DFT-PBE gives the (10-10) face of tungsten titanium carbide WTiC2 [R-3m, rhombohedral] (thickness t = 4.4 Å) a mean distance to the nearest neighbour of 1.999 Å, a distance between the film's outermost nuclei of 3.385 Å and a shortest distance between two atoms of 1.911 Å.

DFT-PBE gives the (11-20) ordered Mg0.25Zn0.75O surface [R-3m, rhombohedral] (thickness t = 4.6 Å) a mean distance to the nearest neighbour of 2.027 Å, a distance between the film's outermost nuclei of 2.942 Å and a shortest distance between two atoms of 2.001 Å.

DFT-PBE predicts that the (001) rock-salt yttrium bismuthide surface [Fm-3m, cubic] (thickness t = 19.0 Å) has a mean distance to the nearest neighbour of 3.131 Å, a distance between the film's outermost nuclei of 16.15 Å and a shortest distance between two atoms of 3.059 Å.

DFT (LDA) gives the (010) surface of RuVO4 [Cmmm] (13.1 Å film) a mean distance to the nearest neighbour of 1.842 Å, a distance between the film's outermost nuclei of 12.98 Å and a shortest distance between two atoms of 1.706 Å.

DFT-PBEsol predicts that the (11-20) ordered Ga0.25Al0.75As surface [P-3m1, trigonal] (thickness t = 5.6 Å) has a mean distance to the nearest neighbour of 2.450 Å, a distance between the film's outermost nuclei of 4.518 Å and a shortest distance between two atoms of 2.418 Å.

PBE+D3(BJ) gives a 2D slab of bismuth tantalum sulfide BiTaS4 [Cm, monoclinic] (1 monolayer) a mean distance to the nearest neighbour of 2.491 Å, a height between the outermost atoms of 3.257 Å, a lattice constant a of 3.503 Å and a lattice constant b of 6.545 Å.

DFT-PBEsol predicts that the (001) B1 tantalum carbide surface (thickness t = 11.1 Å) has a mean distance to the nearest neighbour of 2.171 Å, a distance between the film's outermost nuclei of 9.021 Å and a shortest distance between two atoms of 2.095 Å.

DFT-PBE gives the (110) surface of HfTi3 [Pmmm] (9.7 Å film) (remark: doubtful: the cells may differ in a second way, such as a distortion that only some of them made, so their differences needn't come from the stated change) a mean distance to the nearest neighbour of 2.762 Å, a distance between the film's outermost nuclei of 7.196 Å and a shortest distance between two atoms of 2.718 Å.

DFT-PBEsol predicts that a (100) film of Pt2GeSi (about 7 Å thick ({110} on the underlying tetragonal axes), with Ti for the outermost Ge) has a mean distance to the nearest neighbour of 2.460 Å, a height between the outermost atoms of 5.013 Å and a distance from a replaced site to the nearest atom of the rest of the film of 2.446 Å.

DFT-r2SCAN predicts that the (10-10) intermetallic CaGa2 surface [P6_3/mmc, hexagonal] (thickness t = 11.5 Å) has a mean distance to the nearest neighbour of 2.809 Å, a distance between the film's outermost nuclei of 10.22 Å and a shortest distance between two atoms of 2.633 Å.

DFT-PBEsol gives the (11-20) CGeSn2 surface [R3m, rhombohedral] (thickness t = 3.9 Å) a mean distance to the nearest neighbour of 2.214 Å, a distance between the film's outermost nuclei of 3.256 Å and a shortest distance between two atoms of 2.063 Å.

DFT-PBEsol predicts that the (010) face of iron cobalt boride FeCoB2 [Pmc2_1, orthorhombic] (thickness t = 11.7 Å) has a mean distance to the nearest neighbour of 1.925 Å, a distance between the film's outermost nuclei of 10.65 Å and a shortest distance between two atoms of 1.709 Å.